the reaction MoOI2* → MoI2* + O* on Mo(321) | harmonic transition-state theory on rev-vdW-DF2 (remark: this method missed its lab check on barriers; the barrier may be far too high, as the path may not begin at the reactant's lowest pose) | log10(k_rev/s⁻¹) at 300 °C, per site at unit coverages: 5.4
MoO2I(a) → MoOI(a) + O(a) on the Si-terminated (112) face of the tetragonal polymorph of MoSi2 | harmonic transition-state theory on r2SCAN+rVV10//rev-vdW-DF2 (remark: the same calculation in rev-vdW-DF2 missed its lab check on barriers; only an estimate, as no saddle converged) | log10(k_rev/s⁻¹) at 300 °C, per site at unit coverages: 6.2
the reaction Ru(PF3)* → Ru* + PF3* on Ru(0001) precovered with 9.8 O per nm², 1.02 nm² cell | harmonic transition-state theory on RPBE//rev-vdW-DF2 (remark: the layer rearranges into a higher form than its reference, and a lower one may exist; the barrier may be too high, as the path starts above the reactants' lowest state; the saddle has no imaginary mode on a rigid slab) | log10(k_rev/s⁻¹) at 300 °C, per site at unit coverages: 3.3